When the reaction Si-O + H2S → Si-SH + H-O of one molecule with one Si-O bond in organosilicate glass (SiCOH) with CH2 as a quarter of its bridges (modelled as Si32C16O48H32) (at one 1.62 Å bond picked for a low product, with the attacked Si bonded to 4 O, and the leaving O to 2 Si at an angle of 131° to the bond, at the transition state) is calculated with r2SCAN+rVV10 (remark: the glass is a bond-switching model), the imaginary frequency ω_i of the unstable mode in an otherwise rigid glass is 243 cm^-1, the interatomic distance from the attacked Si center to the leaving-group O is 1.78 Å, the Si···S separation of the attacked centre and the guest molecule's S is 2.51 Å, the S(molecule)–H(transferred) distance is 2.12 Å and the distance between the leaving-group oxygen and the transferring hydrogen is 1.03 Å.
When the reaction Ge-S + H2 → Ge-H + H-S of one molecule with one Ge-S bond in a-GeS2 (transition-state structure at one low-product-energy Ge–S bond of 2.14 Å, attacked Ge with 3 S neighbours, leaving S with 2 Ge neighbours, bond angle 104° to it at the leaving S) is calculated with r2SCAN+rVV10 (remark: a learned potential made the glass; the attacked bond doesn't fully break), the imaginary frequency ω_i of the unstable mode in an otherwise rigid glass is 1276 cm^-1, the interatomic distance from the attacked Ge center to the leaving-group S is 2.28 Å, the Ge–H attack distance (target atom to the attacking atom of the molecule) is 1.70 Å, the d(H_attacking–H_transferred) is 1.04 Å and the distance between the leaving-group sulfur and the transferring hydrogen is 1.80 Å.